Formula  Symmetry  System  Functional  ΔE$_Q$(Au) [mm/s]  zz component of the Au electric-field-gradient tensor in its principal axis system [×10²¹ V/m²]  Quadrupole asymmetry parameter for gold
Ba2AuS3  Immm  197Au Mössbauer spectrum  r2SCAN+rVV10  3.51  31.3  0.59
AuIrTa  Imm2  recoil-free γ-ray resonance absorption by gold-197  r2SCAN meta-GGA  -1.08  -10.1  0.01